formula	space group	method	absorptive part ε_2 of the interband dielectric function averaged from 800 to 2500 nm
Y2Ni3GaSi4	P-4m2, no. 115	r2SCAN	22
RuRhPt	I4mm, no. 107	r2SCAN	101
NdGa	Cmcm	r2SCAN	24
Sc2TiSnC	P4/mmm, no. 123	r2SCAN	13